First-principles data

gas-phase reaction SbMe2(NHMe) → SbMe2 + NHMe
functional: PBE0-D3(BJ)
Sb-N distance to the leaving ligand in the reactant: 2.035 Å
total Wiberg-Mayer bond order to the leaving ligand: 0.87
relaxed force constant of the bond that breaks: 244 N/m
Bader charge on the leaving ligand in the reactant: -0.53 e
electronic dissociation energy to unrelaxed fragments: 253 kJ/mol

polar orthorhombic HfO2 (space group Pca2_1) with 12.5% of the cations replaced by Al and 6.25% of the anions replaced by F, stress-free, one quasi-random Hf28Al4O60F4 cell, uniform polarization reversal with oxygen crossing the cation planes, through Pbcm
functional: r²SCAN
remark: not checked against measurements; a more distorted form of the stress-free polar phase is lower
switching barrier: 170.9 meV per formula unit
energy of the reversed state relative to the start, with the dopants left in place: 6.4 meV per formula unit
spontaneous polarization (half the charge switched along c): 84.3 μC/cm²

gas-phase reaction Li(EtCp) → Li + EtCp
functional: ωB97M(2)//PBE0-D3(BJ)
remark: not checked against measurements
bond dissociation enthalpy at 298 K: 345.7 kJ/mol

wurtzite aluminium nitride in P63mc, Zn-on-Al substitution, net spin 1 μB at charge 0 and 0 μB at charge -1
functional: HISS
remark: from an extrapolated curve; such barriers missed their lab check, and real ones can be far lower
classical capture barrier from the configuration-coordinate curves (hole capture at charge -1): 0.12 eV

electron-impact ion-pair formation from gas-phase NSi2H6 giving SiH3NSiH2⁺ and H⁻, parent molecule: disilylaminyl radical
functional: B2GP-PLYP-D3(BJ)//ωB97X-D3(BJ)
remark: not checked against measurements
thermochemical threshold energy at 0 K: 9.96 eV

amorphous In-Ga-Zn oxide (In:Ga:Zn = 2:1:1), O atom (bonded to 2 In and 1 Ga at 1.91 to 2.14 Å), defect-free, quenched sample 3
functional: HSE06 on r²SCAN geometries
remark: such values missed their lab check; a learned potential made the glass
quadrupole coupling C_Q of ¹⁷O: 6.45 MHz

gas-phase dissociative ionization e⁻ + c-C5F10 → C5F9 (SMILES F[C]1C(F)(F)C(F)(F)C(F)(F)C1(F)F) + F⁺ + 2 e⁻, parent molecule: decafluorocyclopentane
functional: r²SCAN-D4//ωB97X-D3(BJ)
thermochemical threshold energy at 0 K: 22.13 eV

bare CuO(111) surface, reaction Cu* + 2 HCOOH(g) → Cu vacancy holding 2 H + Cu(HCOO)2(g) at a top Cu atom (originally bonded to 3 O), 1.39 nm² cell
functional: r²SCAN+rVV10
remark: this method missed its lab check on which materials etch; another spin state is close in energy; r2SCAN+rVV10 distorts this crystal's cell
overall reaction energy per atom removed: -0.07 eV

reaction CH2C(C)CH2* + O* → CH2C(C)CH* + OH* on the Ru(0001) surface
functional: optB88-vdW//rev-vdW-DF2
remark: the same calculation in rev-vdW-DF2 missed its lab check
activation barrier from the separately adsorbed reactants: 1.76 eV

the gas-phase dissociative electron attachment e⁻ + 4-CF3C6H4NH2 → C7H6F2N (SMILES Nc1ccc([C](F)F)cc1) + F⁻, parent molecule: 4-(trifluoromethyl)aniline
functional: B2GP-PLYP-D3(BJ)//ωB97X-D3(BJ)
remark: not checked against measurements; spin-contaminated
thermochemical threshold energy at 0 K: 1.78 eV

isolated S⁰–Ta⁰ atom pair, lowest electronic state found, head-on collision, by centre-of-mass energy
functional: scalar-relativistic LDA
remark: not checked against measurements; lacks spin-orbit coupling, which matters here
distance of closest approach (at 1 eV): 1.597 Å
distance of closest approach (at 3 eV): 1.557 Å
distance of closest approach (at 10 eV): 1.456 Å
distance of closest approach (at 30 eV): 1.290 Å
distance of closest approach (at 100 eV): 1.039 Å
distance of closest approach (at 300 eV): 0.809 Å

hydrogenated amorphous silicon nitride (a-SiN:H, 20 at.% H, Si44N62H26 supercell), reaction Si-H + H2 → Si-H + H2 of one molecule with one Si-H bond, mean over 3 typical bonds
functional: PBE0-D3(BJ) on r²SCAN+rVV10 geometries
remark: barely checked against measurements; the glass is a bond-switching model; probably about 0.2 eV too low, to judge by coupled cluster on molecules; at some sites a higher saddle may lie on the way
transition-state energy (relative to the free gas and the empty glass): 2.53 eV
activation barrier (from the molecule's lowest state beside the bond): 2.45 eV